| formula | symmetry | functional | DOS at E_F [per eV per atom] |
|---|---|---|---|
| Rh2NpLi | P4/mmm | r²SCAN | 0.62 |
| AgPuNa2Sb2 | Pmc21 | r²SCAN+rVV10 | 0.23 |